With r2SCAN-D4//ωB97X-D3(BJ), we obtain for the gas-phase dissociative electron attachment e⁻ + Si(vinyl)Cl2 → Si(vinyl)Cl + Cl⁻ (remark: not checked against measurements) a thermochemical threshold Eth(0 K) of -0.02 eV.